HCOOH* → COOH* + H* on acac-precovered Rh(211) (1.7 acac/nm²) (1.78 nm² cell, acac: acetylacetonate) was studied in harmonic transition-state theory on RPBE//rev-vdW-DF2 (remark: no saddle, as the path falls straight to the products), where its log10 of the forward rate constant in s⁻¹ (200 °C) equals 10.4, its log10 of the forward rate constant in s⁻¹ (300 °C) equals 10.7, its log10 of the forward rate constant in s⁻¹ (400 °C) equals 11.0 and its log10 of the backward rate constant in s⁻¹ (300 °C, per site at unit coverages) equals 3.0.